{"compound": "NaCa4SnSi2", "space_group": "I4/mcm", "method": "r2SCAN meta-GGA", "magnetization M [Bohr magnetons per atom]": 0.06}
{"compound": "PdSeS", "space_group": "P2_12_12_1, no. 19", "method": "optB86b-vdW", "magnetization M [Bohr magnetons per atom]": 0.00}
{"compound": "NiCo9H2", "space_group": "P4/m, no. 83", "method": "r2SCAN meta-GGA", "magnetization M [Bohr magnetons per atom]": 1.39}
{"compound": "La2CrO2I4", "space_group": "P-1", "method": "r2SCAN+U", "magnetization M [Bohr magnetons per atom]": 0.00}
{"compound": "BiMg2O2(PO4)", "space_group": "Cmcm", "method": "r2SCAN meta-GGA", "magnetization M [Bohr magnetons per atom]": 0.00}
{"compound": "TlPo2O6", "space_group": "Immm, no. 71", "method": "r2SCAN meta-GGA", "magnetization M [Bohr magnetons per atom]": 0.00}
{"compound": "NpFe4P12", "space_group": "Im-3", "method": "r2SCAN meta-GGA", "magnetization M [Bohr magnetons per atom]": 0.18, "experiment": "saturation moment per atom 0.0794 μB (filled skutterudite, single crystal, along [100], 5 K, easy axis, below 1 T)"}
{"compound": "VMgO2", "space_group": "I4_1/amd, no. 141", "method": "r2SCAN+U", "magnetization M [Bohr magnetons per atom]": 0.00}